Simulation summary

1. (11-20) CsPtF6 surface in R-3m, 4.0 Å film: BLYP density of states within about 0.2 eV of the Fermi level 1.856 states/eV per atom